Computed values

- In5ScN6 [P31m]: PBEsol G_VRH 50.41 GPa, isotropic Young's modulus in the Voigt–Reuss–Hill (VRH) scheme 134.8 GPa, elastic constant C11 212.2 GPa, elastic constant C12 111.7 GPa, elastic constant C13 97.09 GPa
- PbHfSi3O9 [P-6c2]: MACE-MPA-0 (machine-learned potential) G_VRH 48.21 GPa, isotropic Young's modulus in the Voigt–Reuss–Hill (VRH) scheme 124.4 GPa, elastic constant C11 156.1 GPa, elastic constant C12 60.07 GPa, elastic constant C13 69.76 GPa, elastic constant C33 184.8 GPa
- Ga2AlN2Sb [Cm]: PET-MAD-S 1.6 (machine-learned potential) G_VRH 58.72 GPa, isotropic Young's modulus in the Voigt–Reuss–Hill (VRH) scheme 149.0 GPa, Poisson's ratio νH in the Hill approximation 0.269, polycrystalline longitudinal sound velocity 5.699 km/s, polycrystalline transverse sound velocity 3.203 km/s, θD from the mean sound velocity 427.5 K
- Y2Ni3AsCl [R3m]: MACE-MPA-0 (machine-learned potential) G_VRH 18.66 GPa, isotropic Young's modulus in the Voigt–Reuss–Hill (VRH) scheme 51.48 GPa, elastic constant C11 116.5 GPa, elastic constant C12 70.07 GPa, elastic constant C13 44.73 GPa, elastic constant C33 99.17 GPa
- Ga3PAs2 [P3m1]: PET-MAD-S 1.6+D3(BJ) (machine-learned potential) G_VRH 43.72 GPa, isotropic Young's modulus in the Voigt–Reuss–Hill (VRH) scheme 108.6 GPa, elastic constant C11 136.8 GPa, elastic constant C12 41.05 GPa, elastic constant C13 32.34 GPa, elastic constant C33 146.6 GPa
- Hg6SeS2Te3 [P31m]: PET-OMat-S (machine-learned potential) G_VRH 12.27 GPa, isotropic Young's modulus in the Voigt–Reuss–Hill (VRH) scheme 33.28 GPa, elastic constant C11 55.86 GPa, elastic constant C12 32.57 GPa, elastic constant C13 25.49 GPa, elastic constant C33 68.43 GPa
- Mg3Zr3Tl2 [Amm2]: MACE-MPA-0 (machine-learned potential) G_VRH 25.24 GPa, isotropic Young's modulus in the Voigt–Reuss–Hill (VRH) scheme 66.49 GPa
- NaCl-type MgTe: PBEsol G_VRH 33.34 GPa, isotropic Young's modulus in the Voigt–Reuss–Hill (VRH) scheme 81.96 GPa, elastic constant C11 101.1 GPa, elastic constant C12 25.14 GPa, elastic constant C44 30.56 GPa